Simulation summary

## BaHgSe2 (Pmc21, no. 26)
r2SCAN+rVV10 results
net magnetic moment: 0.00 μB per atom

## Hf3Ge2 (Cmmm)
r2SCAN meta-GGA results
net magnetic moment: 0.00 μB per atom